Crystal & Symmetry & System & Functional & Remark & Result \\
\hline
Mg2ZrHfN4 & P2/m & - & PET-OMat-S (machine-learned potential) & - & formation energy per atom -1.5 eV atom⁻¹ \\
Cr₃Zn₃O₈ & No. 166 & constrained to the Mo₃Zn₃O₈ lattice & HSE06 & - & net magnetic moment μ 0.6 μB/atom \\
tribasic sodium phosphate & No. 121 & - & PBEsol & - & theoretical direct band gap 4.062 eV \\
Eu₄PdCuZn₂ & No. 187 & - & HSE03 & - & net magnetic moment μ 3.7 μB/atom \\
MgZn5Se4Te2 & P31m & - & r²SCANh & - & theoretical energy band gap 2.3 eV \\
BaSrO₄ & No. 12 & - & GW (G0W0@HSE06) & - & theoretical direct band gap 6.130 eV; median of the energy distribution of optical transitions 13.44 eV \\
NaAgF₂ & No. 51 & - & HSE06 & - & theoretical direct band gap 2.612 eV \\
V₂Ta₄C₃N₃ & No. 156 & constrained to the V₂W₄C₃N₃ lattice & HSE06 & - & theoretical energy band gap 0.0 eV \\
HfCo6Ge6 & P6/mmm & +1.6% biaxial strain in the (10-10) plane & r2SCAN & - & c lattice constant 7.803 Å; crystallographic density D_x 9.429 g/cm3; mean nearest-neighbour distance 2.454 Å; minimum first-shell coordination distance d_min of Co 2.417 Å; largest Co–ligand distance in the first coordination shell 2.638 Å; out-of-plane strain normal to (101̄0) -1.006 % \\
Sr3Sb2O8 & R-3m & +1% biaxial strain in the (0001) plane & HSE06 & - & theoretical energy band gap 4.4 eV \\
Yb₄P₂O & No. 139 & - & PBEsol & 4f levels left out & theoretical energy band gap 0.8 eV \\
Ta3Mo2CN4 & P3m1 & - & PET-OMat-S (machine-learned potential) & - & formation energy per atom -0.8 eV atom⁻¹ \\
La₂TiZnTa₂O₂ & No. 115 & - & GAM & - & density of electronic states g(E) within roughly 0.2 eV on either side of the Fermi level 1.221 states/eV per atom \\
CaH₂Se₂ & No. 164 & constrained to the CaH₂S₂ lattice & r²SCAN+rVV10 & - & mean nearest-neighbour distance 1.743 Å; Se-site bond distance averaged over the first neighbor shell 1.460 Å \\
RbCdCl₂Br & No. 123 & - & PBEsol & - & direction-averaged hole mass m_h (harmonic mean) 0.496 m0 \\
Sn₇Ga₂O₆ & No. 12 & - & PET-OMat-S (machine-learned potential) & - & arithmetic mean of the Voigt and Reuss shear moduli 17.89 GPa; VRH Young's modulus 47.73 GPa; Poisson's ratio (Hill) 0.334; speed of sound (longitudinal, polycrystalline) 3.354 km/s; S-wave velocity of the polycrystalline material 1.675 km/s; Debye temperature from elastic constants 211.5 K \\
Na₄ZnAs₂ & No. 166 & - & SOGGA & - & m_e* 0.15 m0 \\
KUF6 & R-3 & - & HSE06 & doubtful & C44 4.15 GPa; Poisson's ratio (Hill) 0.302; speed of sound (longitudinal, polycrystalline) 1.855 km/s; S-wave velocity of the polycrystalline material 0.987 km/s; Debye temperature from elastic constants 125.7 K \\
RhCu₇ & No. 225 & biaxially strained by -2% in the (001) plane & PBEsol & - & density of electronic states g(E) within roughly 0.2 eV on either side of the Fermi level 0.441 states/eV per atom; strain energy 5.224 meV atom⁻¹; average in-plane stress (tensile positive) -3.698 GPa \\
Rh₂FeSe₆ & No. 12 & - & PET-OMat-S (machine-learned potential) & - & formation energy per atom -0.4 eV atom⁻¹ \\
Pt₄Ag₃Sn & No. 139 & biaxially strained by +1.2% in the (110) plane & HSE06 & - & theoretical energy band gap 0.0 eV \\
Cd₂SnCuO₄ & No. 44 & - & LDA & - & density of electronic states g(E) within roughly 0.2 eV on either side of the Fermi level 0.292 states/eV per atom \\
reidite (ZrSiO4) & I41/a & at 16 GPa & GLLB-SC & - & theoretical direct band gap 7.789 eV \\
TaW₂Re₄ & No. 107 & - & PET-MAD-S 1.6 (machine-learned potential) & - & atomic volume 15 Å^3/atom \\
AsTe & No. 225 & ε_[001] = -0.5%, uniaxial & PBEsol & - & atomic volume 25 Å^3/atom \\
Si₃Al₂C₂N₃ & No. 160 & pressurized to 16 GPa & PBEsol & - & lattice parameter a 2.839 Å; c lattice constant 34.85 Å; crystallographic density D_x 4.183 g/cm3; mean nearest-neighbour distance 1.939 Å; average Al-site bond length (6 nearest neighbors) 2.044 Å \\
Rh₄IrPtAl₆ & No. 123 & - & LDA & - & theoretical energy band gap 0.0 eV \\
MnAlSbS & No. 160 & - & PET-OMat-S (machine-learned potential) & not the ground state & formation energy per atom -0.3 eV atom⁻¹ \\
MoSn₃S₂Se₆ & No. 156 & - & rev-vdW-DF2 & doubtful: the average over energy may be far from the value at the Fermi level itself, and can even change the other way & density of electronic states g(E) within roughly 0.4 eV on either side of the Fermi level 0.354 states/eV per atom \\
WCu8 & I4/mmm & - & PET-OMat-S (machine-learned potential) & - & formation energy per atom 0.2 eV atom⁻¹ \\
PbGe₃Te₄ & No. 160 & pressurized to 3 GPa & BEEF-vdW & - & atomic volume 30 Å^3/atom \\
AuGaSe2 & P42/m & - & TASK & - & theoretical energy band gap 3.3 eV \\